Simulation summary

With DFT-r2SCAN, we obtain for Ca2Pd3 (space group Immm) a bare conduction-electron plasma energy E_p of 3.78 eV, an unscreened plasma energy (minimum over polarisation directions) of 3.11 eV, an energy of the lowest plasmon mode of 8.49 eV, a solar absorptance α_s (opaque) of 47 %, a visible light transmission (VLT) through a 10 nm film of 31 % and an energy width ΔE of the hyperbolic window of 0.00 eV.
With DFT-r2SCAN, we obtain for Ni₁₀SnP₃ (space group P3̄m1) a bare conduction-electron plasma energy E_p of 1.35 eV, an unscreened plasma energy (minimum over polarisation directions) of 1.18 eV, an energy of the lowest plasmon mode of 19.96 eV, a −Re(ε)/Im(ε) at a wavelength of 633 nm of 0.17, a solar absorptance α_s (opaque) of 43 % and a visible light transmission (VLT) through a 10 nm film of 28 %.
Calculations on Ag₃Zn₂Al₆ (space group R3̄m) with DFT-r2SCAN yield a bare conduction-electron plasma energy E_p of 7.25 eV, an unscreened plasma energy (minimum over polarisation directions) of 5.78 eV, an energy of the lowest plasmon mode of 13.33 eV, a −Re(ε)/Im(ε) at a wavelength of 633 nm of 1.4, a solar absorptance α_s (opaque) of 16 % and a visible light transmission (VLT) through a 10 nm film of 13 %.
Calculations on BaCu₅In₂ (space group Immm) with DFT-r2SCAN yield a bare conduction-electron plasma energy E_p of 5.15 eV, an unscreened plasma energy (minimum over polarisation directions) of 4.63 eV, an energy of the lowest plasmon mode of 10.75 eV, a −Re(ε)/Im(ε) at a wavelength of 633 nm of 1.2, a solar absorptance α_s (opaque) of 29 % and a visible light transmission (VLT) through a 10 nm film of 37 %.
Calculations on Sc₃Zr₄TaN₈ (space group R3̄m) with DFT-r2SCAN yield a bare conduction-electron plasma energy E_p of 6.04 eV, an unscreened plasma energy (minimum over polarisation directions) of 5.94 eV, an energy of the lowest plasmon mode of 2.77 eV, a width of the transparent window on the high-energy side of the plasmon of 0.00 eV, a −Re(ε)/Im(ε) at a wavelength of 633 nm of 6.3 and a solar absorptance α_s (opaque) of 20 %.
Calculations on Y6IrSe5 (space group C2/m) with DFT-r2SCAN yield a bare conduction-electron plasma energy E_p of 2.02 eV, an unscreened plasma energy (minimum over polarisation directions) of 1.61 eV, an energy of the lowest plasmon mode of 16.14 eV, a solar absorptance α_s (opaque) of 65 %, a visible light transmission (VLT) through a 10 nm film of 59 % and an energy width ΔE of the hyperbolic window of 0.00 eV.
Calculations on Nb₂Ru₂In (space group Cmcm) with DFT-r2SCAN yield a bare conduction-electron plasma energy E_p of 2.76 eV, an unscreened plasma energy (minimum over polarisation directions) of 1.54 eV, an energy of the lowest plasmon mode of 15.38 eV, a solar absorptance α_s (opaque) of 41 %, a visible light transmission (VLT) through a 10 nm film of 12 % and an energy width ΔE of the hyperbolic window of 0.00 eV.
Calculations on Sn6As5 (space group C2/m) with r2SCAN+rVV10 yield a bare conduction-electron plasma energy E_p of 4.86 eV, an unscreened plasma energy (minimum over polarisation directions) of 4.21 eV, an energy of the lowest plasmon mode of 15.48 eV, a −Re(ε)/Im(ε) at a wavelength of 633 nm of 0.36, a solar absorptance α_s (opaque) of 29 % and a visible light transmission (VLT) through a 10 nm film of 12 %.